Task: estimate the GGA-PBE result for an isolated sheet of Zn2In2O5.
Answer: electron affinity 6.55 eV

Task: estimate the r²SCAN result for Ba2YCu3O8 (P4/mmm) (-3% biaxial strain in the (001) plane).
Answer: volume 11.8 Å³ per atom

Q: What does GGA-PBEsol give for Fe2NCl (P3m1)?
A: The density of states within about 0.2 eV of the Fermi level is 0.694 states/eV per atom, the mean Fermi velocity is 2.252 10⁵ m/s, the spin polarisation near the Fermi level is -3.57 % and the largest spin moment on one atom is 2.742 μB.

Task: estimate the PET-OMat-S (machine-learned potential) result for NiCuAl (F-43m).
Answer: elastic constant C11 114.0 GPa, elastic constant C12 117.7 GPa and elastic constant C44 -0.40 GPa